{"formula": "ordered Sc2Hf0.5Zr0.5", "sg": "C2/c, no. 15", "xc": "r²SCAN", "spontaneous magnetization [T]": 0.13, "spin polarisation at the Fermi level [%]": -4}
{"formula": "C12H12CuN12", "sg": "C2/c, no. 15", "xc": "r2SCAN+rVV10", "⟨q_Bader⟩(Cu) [e]": 1.08, "⟨q_Bader⟩(C) [e]": 0.40, "⟨q_Bader⟩(N) [e]": -0.60, "⟨q_Bader⟩(H) [e]": 0.11}